Q: What does HSE12s give for Ti2TaNi2Al5(100) surface (P4/mbm, No. 127) (thickness t = 12.9 Å)?
A: The density of states within about 0.2 eV of the Fermi level is 0.343 states/eV per atom.

Task: estimate the HSE06 hybrid DFT result for YNb2B6 (P6/mmm, No. 191).
Answer: density of states within about 0.2 eV of the Fermi level 0.202 states/eV per atom

Task: estimate the r2SCAN+D3(BJ)-ATM result for CaSc2In3(101) surface (P4/mmm, No. 123) (thickness t = 13.6 Å).
Answer: density of states within about 0.2 eV of the Fermi level 0.642 states/eV per atom

Task: estimate the rev-vdW-DF2 result for a 2D sheet of NbBSe (R-3m, No. 166) (2-layer stack).
Answer: density of states within about 0.2 eV of the Fermi level 0.249 states/eV per atom

Task: estimate the GGA-PBEsol result for V2WSi6(001) surface (C222, No. 21) (thickness t = 6.4 Å).
Answer: density of states within about 0.2 eV of the Fermi level 0.970 states/eV per atom

Q: What does BLYP give for Mg2IrZn2(001) surface (C2/c, No. 15) (thickness t = 13.2 Å)?
A: The density of states within about 0.2 eV of the Fermi level is 0.263 states/eV per atom.

Q: What does r2SCAN+D3(BJ) give for Li2Ta3N5(001) surface (C2/m, No. 12) (thickness t = 9.6 Å)?
A: The density of states within about 0.2 eV of the Fermi level is 0.175 states/eV per atom.

Q: What does vdW-DF2 give for Sc3CAs (Cmcm, No. 63)?
A: The density of states within about 0.2 eV of the Fermi level is 0.821 states/eV per atom.